DFT results

Within r2SCAN, K3Tb2DyO6 in C2/m is found to have a potassium 3p occupation number per atom of 6.0, a centre of gravity of the occupied K 3p states with respect to the top of the valence band of -12.20 eV, a terbium 5d occupation number per atom of 1.3, a centre of gravity of the occupied Tb 5d states with respect to the top of the valence band of -1.61 eV, a dysprosium 5d occupation number per atom of 1.3 and a centre of gravity of the occupied Dy 5d states with respect to the top of the valence band of -1.60 eV.